Calculated properties

Calculations on Sc4NiPd2Zn (R-3m) with mBEEF yield a density of states within about 0.2 eV of the Fermi level of 0.684 states/eV per atom.
Calculations on WCu<sub>7</sub> (Fm-3m, #225) with HSE06 yield a density of states within about 0.2 eV of the Fermi level of 0.774 states/eV per atom.
Calculations on TiTcNiAl (F-43m, #216) with PBEsol yield a density of states within about 0.2 eV of the Fermi level of 0.185 states/eV per atom, a mean Fermi velocity of 2.763 10⁵ m/s, a shear modulus (Hill average) of 99.38 GPa, a Young's modulus (Hill average) of 255.2 GPa, an elastic constant C11 of 331.2 GPa and an elastic constant C12 of 129.6 GPa.
Calculations on ε-TiO with r2SCAN yield a density of states within about 0.2 eV of the Fermi level of 0.111 states/eV per atom, a shear modulus (Hill average) of 142.7 GPa, a Young's modulus (Hill average) of 355.3 GPa, an elastic constant C11 of 409.9 GPa, an elastic constant C12 of 139.8 GPa and an elastic constant C13 of 143.3 GPa.
With PBEsol, we obtain for Au3In2 (P-3m1) (+0.8% biaxial strain in the (10-10) plane) a density of states within about 0.2 eV of the Fermi level of 0.272 states/eV per atom, an energy relative to the unstrained cell of 0.048 meV/atom and a mean in-plane stress, positive in tension of 0.177 GPa.
With AM05, we obtain for HfTiN2 (Pmmn) (on the lattice of HfZrN2) a density of states within about 0.2 eV of the Fermi level of 0.396 states/eV per atom.
With r2SCAN, we obtain for MoAs<sub>2</sub> (C2/m, #12) (-1% biaxial strain in the (010) plane) a density of states within about 0.2 eV of the Fermi level of 0.335 states/eV per atom, an energy relative to the unstrained cell of 3.851 meV/atom and a mean in-plane stress, positive in tension of -3.520 GPa.
Calculations on L12 Ni<sub>3</sub>In (+3% shear strain between [001] and [110]) with r2SCAN yield a density of states within about 0.2 eV of the Fermi level of 0.692 states/eV per atom, a mean Fermi velocity of 2.962 10⁵ m/s, a spin polarisation near the Fermi level of -63.90 %, a largest spin moment on one atom of 0.356 μB, an energy relative to the unstrained cell of 4.013 meV/atom and a shear stress of 3.348 GPa.